- half-Heusler MnCuSb: GGA-PBE net magnetic moment 0.0 μB/atom
- NiFeO(PO4) [C2/c]: r²SCAN net magnetic moment 0.0 μB/atom
- RbGeI3 [P212121]: r²SCAN+rVV10 net magnetic moment 0.0 μB/atom
- CrMoO4 [P-421m]: r²SCAN+U net magnetic moment 0.7 μB/atom
- Li2FeO3 [Cc]: r²SCAN+U net magnetic moment 0.0 μB/atom
- Na2AuAs [Cmcm]: HSEsol net magnetic moment 0.0 μB/atom
- LaAcMo2N6 [R3]: r²SCAN net magnetic moment 0.0 μB/atom
- Li2FeSiO4 [P21/m]: r²SCAN+U net magnetic moment 0.0 μB/atom
- Mg5Zr [P-62m]: r²SCAN net magnetic moment 0.0 μB/atom
- NiO2 [R-3m]: r²SCAN+U net magnetic moment 0.0 μB/atom
- MgAl2Se4 [P3m1]: HSEsol net magnetic moment 0.0 μB/atom
- FeTiO3 [Cm]: r²SCAN+U net magnetic moment 0.4 μB/atom